DFT results

Q: What does GGA-PBE give for Cs2AuInBr6 [Pmn21]?
A: The cell length a is 4.361 angstrom, the lattice parameter b is 10.90 angstrom, the cell parameter along the c axis is 16.22 angstrom, the density is 4.551 g cm⁻³ and the average nearest-neighbor distance ⟨d_NN⟩ is 2.849 angstrom.

Q: What does GGA-PBE give for Ga₂Al₅P₂As₅ [R3m] (under uniaxial strain of -4.5% in the [11̄00] direction)?
A: The cell length a is 3.893 angstrom, the cell parameter along the c axis is 69.18 angstrom, the density is 3.787 g cm⁻³, the average nearest-neighbor distance ⟨d_NN⟩ is 2.412 angstrom, the shortest Al–X distance (X in the first shell) is 2.383 angstrom and the maximum first-shell Al–neighbour separation r_max is 2.478 angstrom.